Calculated properties

According to HSE, Al5InN5As (space group Cm, no. 8) has a theoretical band gap of 2.77 eV.
At the HSE level, a (110) slab of NbNiAl2 (space group P4/mmm, no. 123) (6.0 Å thick layer) shows a theoretical band gap of 0.00 eV.
According to DFT-LDA, a (101) slab of ordered Li2S0.5Se0.5 (space group P4/mmm, no. 123) (10.0 Å thick layer) has a theoretical band gap of 3.21 eV.
According to r²SCAN, a (10-10) slab of Ba2PtCuZn6 (space group R-3m, no. 166) (7.6 Å thick layer) has a theoretical band gap of 0.00 eV.
At the HSE level, a (100) slab of HfRhNiZn (space group I-4m2, no. 119) (6.0 Å thick layer) shows a theoretical band gap of 0.00 eV.
At the HSE12 level, a (11-20) slab of Zr4CN3 (space group P-3m1, no. 164) (8.0 Å thick layer) shows a theoretical band gap of 0.00 eV.
According to HSE, a (001) slab of Sn3AsTe2 (space group C2/m, no. 12) (19.7 Å thick layer) has a theoretical band gap of 0.00 eV.
According to GGA-PBEsol, Pd4Cu3Ga2 (space group P-3m1) has a theoretical band gap of 0.00 eV.
At the DFT-LDA level, SrAuAl6 (space group P4/mmm, no. 123) shows a theoretical band gap of 0.00 eV.
According to r²SCAN, HfV8W3 (space group P3m1) has a theoretical band gap of 0.00 eV.
At the GGA-PBEsol level, the (110) surface of Ca2HgSn (space group Fm-3m) (8.0 Å film) shows a theoretical band gap of 0.00 eV.
At the HISS level, a (10-11) slab of Y2Pt6P (space group R-3m, no. 166) (14.0 Å thick layer) shows a theoretical band gap of 0.00 eV.